Q: What does DFT (r2SCAN) give for Au4Al (space group I4/m)?
A: The ε″ (interband, 3 eV) is 7.2 and the ε″ (interband, 5 eV) is 4.7.

Task: estimate the r2SCAN+rVV10 result for Cd2Eu5FSb5 (space group #63).
Answer: ε″ (interband, 0.5 eV) 8.6, ε″ (interband, 0.75 eV) 6.9, ε″ (interband, 1 eV) 7.8, ε″ (interband, 1.25 eV) 7.6, ε″ (interband, 1.5 eV) 4.9 and ε″ (interband, 2 eV) 5.6

Q: What does DFT (r2SCAN) give for Ir4Mg (space group #87)?
A: The ε″ (interband, 0.5 eV) is 82, the ε″ (interband, 0.75 eV) is 84, the ε″ (interband, 1 eV) is 62, the ε″ (interband, 1.25 eV) is 65, the ε″ (interband, 1.5 eV) is 63 and the ε″ (interband, 2 eV) is 45.

Q: What does DFT (r2SCAN) give for Li3Pt2Si (space group #141)?
A: The ε″ (interband, 3 eV) is 12 and the ε″ (interband, 5 eV) is 5.5.